Calculations on NiRh2Ge in Fm-3m with HSE06 (remark: doubtful: the cells may be in different spin or electronic states, so their differences needn't come from the stated change) yield an average DOS within approximately ±0.2 eV of the Fermi level of 0.838 states/eV per atom, an electron spin polarization in an energy window around EF of -85.08 % and a maximum local spin moment of 1.111 μB. Calculations on PtTe5(100) in P2/m (20.4 Å slab) with PBEsol yield an average DOS within approximately ±0.2 eV of the Fermi level of 0.456 states/eV per atom. Calculations on a (110) film of SnAs (about 12 Å thick, with Al for the outermost Sn) with PBEsol (remark: doubtful) yield an average DOS within approximately ±0.2 eV of the Fermi level of 0.413 states/eV per atom. Calculations on Al4Cu2Co in C2/m with HISS yield an average DOS within approximately ±0.2 eV of the Fermi level of 0.286 states/eV per atom.